{"formula": "amorphous InGaZnO4 (cooled at 270 K/ps)", "case": "Zn atom (bonded to 5 O; to 4 O without the defect; 2.58 Å from the defect) at interstitial H (charge -1; as a hydroxyl; nearest metals Ga at 2.6 Å, Zn at 2.6 Å, Ga at 2.7 Å, Zn at 2.7 Å and In at 3.0 Å)", "xc": "HSE06 on r2SCAN geometries", "remark": "such values missed their lab check; a learned potential made the glass; it may ionize in a larger cell; metals trap two of the electrons, and in HSE06 such forms are almost never as stable as charge +1; includes a lasting rearrangement of the glass", "electric quadrupole interaction constant C_Q(⁶⁷Zn) [MHz]": -22.0}